- the gas-phase reaction Nb(OiPr)5 → NbH(OiPr)4 + Me2CO: ωB97M-V//PBE0-D3(BJ) (remark: not checked against measurements) ΔH_298K for the reaction 170.5 kJ/mol, ΔG_rxn at 298 K and 1 bar 113 kJ/mol, ΔG_rxn at 500 K and 1 bar 72 kJ/mol, ΔG_rxn at 700 K and 1 bar 32 kJ/mol
- a Ga vacancy near the interface of Al2O3 on GaN(0001), 6.1 Å into the GaN from interface 1, the Ga face, (0001), of GaN against Al2O3, at a site bonded to 4 N: DFT-HSE06 (remark: one site in one model; this method missed its lab check) effective Hubbard correlation energy U of the defect at charge -1 0.42 eV, effective Hubbard correlation energy U of the defect at charge -2 0.39 eV
- polar o-phase (Pca21) HfO₂ (001) film with 6 layers of metal ions and vacuum on both sides, polar axis c, 1×2 cell, with 3 × (F⁻ added on the positive face and O replaced by F on the negative face) per 52 Å² cell: one-shot HSE06 on r2SCAN+rVV10 orbitals and geometries (remark: this method missed its lab check; it may have no barrier to the lower form; only metastable; the k-mesh can miss a band edge) IP (bulk VBM, P⁺ surface) 8.49 eV, ionisation energy from the bulk band edge (polarisation's negative face) 9.09 eV
- H-terminated Si(001)-(2×1) under −1.5% biaxial strain, reaction H* + H* → H2(g) (recombinative desorption; both atoms leave one Si atom) with both atoms from the first of two neighbouring top atoms that aren't dimerised (SiH-H and SiH-H), 2.29 nm² cell: rev-vdW-DF2//r2SCAN+rVV10 (remark: r2SCAN+rVV10 missed its lab check on barriers; a higher saddle may lie on the way) barrier height 1.85 eV, reverse barrier from the adsorbed products 0.44 eV
- gas-phase reaction CoF(CO)⁻ → CoF⁻ + CO: ωB97M-V//ωB97X-D3(BJ) (remark: not checked against measurements; spin-contaminated) E_diss at 0 K 1.67 eV
- zinc-blende ZnS(110), with one H2S for each top Zn, a third of them split into SH and H: HSE06 ΔSCF on r2SCAN+rVV10 geometries (remark: its lab check passed, but had no case like this; the surface is metastable, as it has a lower form) S 2p3/2 core-level binding energy of an interior atom about 6 Å below the surface (relative to vacuum, calibrated against one experimental peak) 166.36 eV
- polar o-phase (Pca21) ZrO₂ (111) film with 5 layers of metal ions and vacuum on both sides, polar axis c, with 2 × (O replaced by NH) on each face per 46 Å² cell: r2SCAN+rVV10 (remark: not checked against measurements) avg. NH₂–cation bond length (CN 2, negative polar face) 2.32 Å, mean net charge from Bader analysis of NH₂ with 2 cation neighbours on the polarisation's negative face -0.64 e, ⟨d_M–O⟩ for μ_2-O at the negative polar surface 2.00 Å, Bader charge averaged over O atoms bound to 2 cations on the face with negative polarization charge -1.28 e, ⟨d_M–O⟩ for μ_3-O at the negative polar surface 2.16 Å, Bader charge averaged over O atoms bound to 3 cations on the face with negative polarization charge -1.34 e
- oxygen vacancy (V_O) in the vicinity of the HfO₂/Si(001) interface, 5.3 Å into the amorphous HfO2 from interface 1, the upper (001) face of Si against HfO2, at a site bonded to 3 Hf: DFT-HSE06 (remark: one site in one model; one charge is only metastable; the glass itself may hold the carrier; this method missed its lab check; includes rebonding) E − E_v of Si for the vertical 0 → +1 transition 0.57 eV, reorganization energy in the final charge state, q = 0 → +1 1.10 eV, offset ΔQ of the potential energy minima in the configuration coordinate diagram, +1/0 7.9 amu^½ Å